Calculated properties

At the a mean-field microkinetic model on r2SCAN+rVV10//rev-vdW-DF2 (worse than guessing on published processes) level, thermal atomic layer deposition of MoSi2 from Mo(CO)6 followed by SiH4 on the Si-terminated (112) surface of tetragonal MoSi2 (doses: 10 Pa for 2 s then 100 Pa for 10 s, with 5 s purges) (remark: this model missed its lab check; the model has no sink for the precursor's carbon, so any that stays limits growth; saturation is unsure, as dense layers rebuild the surface; no growth of MoSi2; that may be false, as this functional puts deposition too far uphill) shows a net GPC (Mo, 400 °C) of 0.0083 atoms/nm² and a net GPC (Si, 400 °C) of 0.017 atoms/nm².
At the a mean-field microkinetic model on RPBE//rev-vdW-DF2 (worse than guessing on published processes) level, thermal ALD of Mo on Mo(110) from MoH2(EtCp)2, then CH3CH2I, then H2 (doses: 10 Pa for 2 s then 100 Pa for 10 s then 100 Pa for 10 s, with 5 s purges) (remark: this model missed its lab check; the precursor already loosens a ligand as it lands; the model has no sink for the precursor's carbon, so any that stays limits growth; unlimited, CVD-like growth from an endless supply of gas, with solid Mo2C favoured; not yet steady) shows a net GPC (Mo, 100 °C) of 0.19 atoms/nm².